At the r2SCAN on HSE06 geometries level, a Ti substitutional on Hf complexed with an Y substitutional on Hf (Ti_Hf–Y_Hf) in m-HfO2 (charge 0, spin 1/2, about C1 symmetry, nucleus: O with 3 Hf at 2.05 to 2.13 Å, 2.72 Å from the atom with the most spin) (remark: a lower, rearranged state exists) shows an e²qQ/h for ¹⁷O of 0.62 MHz and a ∫(ρ↑ − ρ↓) dV over the atom's Voronoi cell of 0.031 electrons.

According to r2SCAN on HSE06 geometries, a Cl substitutional on O complexed with an O self-interstitial (Cl_O–O_i) in alpha-Al2O3 (charge 0, spin 1/2, about C1 symmetry, nucleus: O with 4 Al at 1.82 to 2.02 Å, 3.95 Å from the atom with the most spin) (remark: this charge is never the stable one) has an e²qQ/h for ¹⁷O of 2.13 MHz and a ∫(ρ↑ − ρ↓) dV over the atom's Voronoi cell of 0.039 electrons.